* orthorhombic BaCO₃(101) surface [Pnma, no. 62]: r2SCAN+rVV10 ionization potential (IP) 5.2 eV
* Mg₂Pd₃Au(131) surface [Cmmm, no. 65]: RPBE H adsorption energy (RPBE) -0.414 eV, CO adsorption energy (RPBE) -1.12 eV, relative adsorption energy E_ad(H) − E_ad(CO) at the RPBE level 0.71 eV
* Lu2MnCo2 [Immm], (011) surface: r2SCAN meta-GGA workfunction 3.3 eV
* Au5Hg8 [I-43m]: r2SCAN meta-GGA V/N 21 Å3/atom
* Mg₃ZnTe₄(100) surface [P4̄3m, no. 215]: the study of adsorption in HSE06+D4 (starting from r2SCAN+rVV10's structures) E_ads of CO (HSE06+D4) -0.40 eV
* Pb7MgGa16Te16Se16 [C2]: HSEsol theoretical VBM–CBM gap 1.8 eV
* La3Al5O12 [Ia-3d]: r2SCAN meta-GGA hole polaron level above the VBM 1.76 eV, hole self-trapping energy 0.44 eV
* LaAu [Cmcm, no. 63]: r2SCAN meta-GGA ρ 10.06 g cm⁻³, decomposition energy (negative if stable) -78 meV atom⁻¹, cohesion energy 4.58 eV per atom, DOS at the Fermi level 0.63 per eV per atom
* UB₁₂(210) surface [Fm3̄m, no. 225]: r2SCAN+rVV10 surface formation energy 3.5 J/m^2
* Al₁₇O₂₁N₃ [P1, no. 1], P_O: r2SCAN, against HSE06's band edges defect luminescence band maximum 2.60 eV, classical capture barrier 1.48 eV
* HfTe [P4/nmm]: r2SCAN meta-GGA modulus of rigidity (G) 29 GPa, Young's modulus (Y) 70 GPa
* Sr₂ErBiO₆ [P2₁/c, no. 14]: r2SCAN meta-GGA modulus of rigidity (G) 72 GPa, Young's modulus (Y) 183 GPa